Calculations on C on N's site next to C on N's site in wurtzite AlN (P63mc) (charge +1, spin 1/2, about Cs symmetry, nucleus: Al with 4 N at 1.88 to 1.90 Å, 4.92 Å from the atom with the most spin, mean of 2 alike) with DFT-HSE06 (remark: this charge is never the stable one; the isotropic part lacks core polarization) yield an aluminum-27 A-tensor principal value closest to zero of 3.91 MHz, a ²⁷Al principal hyperfine constant A_ii (middle in magnitude) of 3.91 MHz and a ²⁷Al principal hyperfine constant A_ii (largest in magnitude) of 5.94 MHz. Calculations on a defect pair of a N substitutional on O and a Ga substitutional on Al (N_O–Ga_Al) in theta-aluminium oxide (#12) (charge 0, spin 1/2, on the Al site with 4 O at a mean 1.77 Å and the O site with 3 Al at a mean 1.79 Å, about C1 symmetry, nucleus: Al with 5 O at 1.88 to 2.02 Å and 1 N at 1.90 Å, 1.9 Å from the atom with the most spin) with DFT-HSE06 (remark: the isotropic part lacks core polarization) yield an aluminum-27 A-tensor principal value closest to zero of -27.7 MHz, a ²⁷Al principal hyperfine constant A_ii (middle in magnitude) of -29.9 MHz and a ²⁷Al principal hyperfine constant A_ii (largest in magnitude) of -30.4 MHz.